Computed values

Compound & Symmetry & Method & Result \\
\hline
Pt$_5$Zn$_4$Ga & No. 123 & r2SCAN meta-GGA & 4p-projected electron count per Ga site in the occupied bands 2.3; barycentre of the filled part of the Ga 4p band referenced to the Fermi energy -5.45 eV \\
Mg$_3$Sc$_4$Se$_8$ & No. 12 & r2SCAN meta-GGA & 3d-projected electron count per Sc site in the occupied bands 1.8; 4p-projected electron count per Se site in the occupied bands 5.0; barycentre of the filled part of the Se 4p band referenced to the Fermi energy -4.48 eV \\